First-principles data

Task: estimate the r2SCAN+rVV10 result for restructured low-cristobalite SiO₂(101) carrying NH₂, after uptake of 2.5 HF nm⁻² (surface unit cell of 1.63 nm²) (remark: from a provisional projection; the surface is metastable, as it has a lower form).
Answer: ⟨ICOHP⟩ of intact Si–O back bonds, before modification, surface Si sites taking up 1 added F -8.87 eV and final-state average ICOHP of the unbroken back bonds to O of surface Si atoms having 1 added F neighbours -9.18 eV

Q: What does PBEsol ΔSCF on r2SCAN+rVV10 geometries give for a Br atom (in Br2HHfO; bonded to Hf, and to Hf of the surface) of the adsorbed product of the step O-HfBr3* + H2O → O-HfBr2(OH)* + HBr (earlier: HfBr4 binds at O-H and loses Br as HBr) on hydroxylated m-HfO₂(1̄11) with terminal and bridging OH coverages of 2.3 and 2.3 nm⁻² (adsorbate coverage of 0.76 per nm²) (remark: not checked against measurements; the product may have lower forms)?
A: The Br 3d5/2 BE shift (reference: Br attached to Hf in HfBr₄ vapor) is -2.25 eV.